trigonal As1 In3 P2 [P3m1]; PBE0; calculated smallest direct gap: 1.861 eV
Hf2TiTaSi4 [Pmmm], at 12 GPa; r²SCAN; lattice constant a: 3.647 Å; lattice constant b: 4.401 Å; lattice constant c: 7.474 Å; density: 9.665 g/cm³; mean distance to the nearest neighbour: 2.585 Å; mean distance from the Ta site to its 12 nearest neighbours: 2.753 Å